| Compound | Symmetry | Functional | Result |
|---|---|---|---|
| Ti3Sn7O20 | Cmmm | HSE06 | κ_lat (a axis, 300 K, HSE06 BTE) 15.20 W/(m·K); lattice thermal conductivity κ_b at 300 K from HSE06 BTE calculations 14.34 W/(m·K); lattice thermal conductivity along the c axis at 300 K (BTE, HSE06) 18.36 W/(m·K); cutoff MFP giving half of the total lattice thermal conductivity at 300 K by the BTE with the HSE06 hybrid functional 52.9 nm; isotopically pure mean κ_L at 300 K (HSE06, BTE) 16.31 W/(m·K); four-phonon scattering rate normalized to the total rate for heat-carrying phonons at 300 K (BTE at the HSE06 level) 4.0 % |
| alpha-Ti3SiC2 | - | r2SCAN, intrinsic part, bands filled at 300 K | r2SCAN spin Hall conductivity with spin polarization parallel to the spin current 104 ħ/e S/cm; r2SCAN SHC -142 ħ/e S/cm |